Computed values

GLLB-SC run on monoclinic PbSnGe4S2Te4 (Cm), (001) plane strained biaxially by +1.5% finished: calculated band-gap energy = 0.87 eV
HSE06 run on tetragonal AlPdMg5 (P4/mmm) finished: calculated band-gap energy = 0.00 eV